Compound  Space group  Method  Result
monoclinic Au2ZnBi  P2_1/m, No. 11  DFT-r2SCAN  Au 5d orbital occupancy per atom 9.7; gold 5d band centre (filled states only, Fermi level at zero) -4.87 eV; Zn 3d orbital occupancy per atom 10; zinc 3d band centre (filled states only, Fermi level at zero) -7.65 eV; Bi 6s orbital occupancy per atom 2.0; bismuth 6s band centre (filled states only, Fermi level at zero) -11.09 eV
orthorhombic Pd4AgGa  Cmmm, No. 65  DFT-r2SCAN  Ga 4p orbital occupancy per atom 2.0; gallium 4p band centre (filled states only, Fermi level at zero) -3.92 eV